Simulation summary

We ran r²SCAN+rVV10 on C28H12F4N4O2S2 (P-1) and found that its elastic constant (C11) is 23.1 GPa, its elastic constant (C12) is 5.2 GPa, its elastic constant (C13) is 6.8 GPa, its elastic constant (C22) is 31.0 GPa, its elastic constant (C23) is 9.2 GPa and its elastic constant (C33) is 35.7 GPa.

We ran r2SCAN on TlBa2PrCu2O7 (P4/mmm) and found that its elastic constant (C11) is 207 GPa, its elastic constant (C12) is 95.1 GPa, its elastic constant (C13) is 65.3 GPa, its elastic constant (C33) is 162 GPa, its elastic constant (C44) is 50.0 GPa and its elastic constant (C66) is 75.3 GPa.

We ran r2SCAN on La6CoNiAg2 (R-3) and found that its elastic constant (C11) is 54.7 GPa, its elastic constant (C12) is 53.9 GPa, its elastic constant (C13) is 33.4 GPa, its elastic constant (C33) is 43.8 GPa, its elastic constant (C44) is 11.2 GPa and its elastic constant (C14) is 1.0 GPa.

When HfIr2Zn (Fm-3m) is calculated with r2SCAN, the elastic constant (C11) is 322 GPa, the elastic constant (C12) is 186 GPa and the elastic constant (C44) is 127 GPa.

When Ca2Mg3Au2 (C2/m) is calculated with r2SCAN, the elastic constant (C46) is -0.2 GPa.

We ran r2SCAN on Sc3MgN (C2/m) and found that its elastic constant (C11) is 151 GPa, its elastic constant (C12) is 30.3 GPa, its elastic constant (C13) is 16.3 GPa, its elastic constant (C22) is 164 GPa, its elastic constant (C23) is 44.8 GPa and its elastic constant (C33) is 177 GPa.

We ran r2SCAN on ScIn2CrS6 (R3) and found that its elastic constant (C15) is -0.3 GPa.

We ran r2SCAN on Pt2Ge5 (C2/c) and found that its elastic constant (C46) is 21.2 GPa.